According to PBE0-D3(BJ)/SMD//B3LYP-D4 with no outer waters and a literature proton hydration energy, the formation of [Zn(NH3)(OH)(H2O)3]⁺(aq) from [Zn(NH3)(H2O)5]²⁺(aq) with release of H⁺ and H2O into solution (remark: the same calculation in ωB97M-V/SMD missed its lab check; the method's mean absolute error on like measurements is 4.1 log units) has an acid dissociation exponent at 25 °C of 8.8.

At the rev-vdW-DF2 level, the reaction CH3OH* → CH3* + OH* on Mo(110) precovered with 7.1 F per nm² (1.12 nm² cell) (remark: the barrier may be too high, as the path starts above the reactants' lowest state; the layer rearranges into a higher form than its reference, and a lower one may exist) shows a d(C–O) at the transition state for the bond being cleaved of 2.15 Å, a ν_imag of the transition state (magnitude, slab frozen) of 393 cm⁻¹, a net QTAIM charge on the adsorbate in the transition state of -0.32 e and a ZPVE correction to the forward barrier height of -0.18 eV.

At the LAK on r2SCAN geometries level, an In atom (bonded to 6 O; 3.78 Å from the defect) at an O vacancy holding one H (charge +1; as H on metal; the missing O was bonded to 2 Ga and 1 Zn; nearest metals Ga at 1.7 Å, Ga at 1.9 Å, Zn at 2.3 Å, Ga at 3.6 Å and In at 3.8 Å) in underdense amorphous InGaZnO4 of density 4.75 g/cm³ (remark: such values missed their lab check, which had only other elements; a learned potential made the glass) shows a ¹¹⁵In NQCC (C_Q) of -90 MHz.

At the LAK on r2SCAN geometries level, InGaZnO4 (R3m) with [Ti_Ga] = 7.7×10²⁰ cm⁻³ (6.25% of all Ga sites) (crystalline, Ga and Zn in distinct layers, ordered neutral dopants, lattice constants fixed at pristine r2SCAN values, SOC neglected) (remark: the same calculation in HSE06 missed its lab check) shows a shift of the absorption onset to higher energy on filling the rigid bands of the undoped host with as many electrons of 0.979 eV, an optical mass for the same number of electrons added to the frozen bands of the undoped host of 0.394 mₑ and a bare plasma energy for the same number of electrons in the rigid bands of the undoped host of 1.64 eV.